Computed values

- AlGaIr$_2$ (P4/mmm, no. 123): r²SCAN elastic-constant Debye temperature T$_D$ 310.1 K
- AlAuPd$_2$ (P4/mmm, no. 123): GGA-PBEsol elastic-constant Debye temperature T$_D$ 282.6 K
- CN$_3$Ta$_3$Ti (Pm, no. 6): GGA-PBEsol elastic-constant Debye temperature T$_D$ 603.1 K
- RuNiMgGa (F-43m): GGA-PBEsol elastic-constant Debye temperature T$_D$ 442.0 K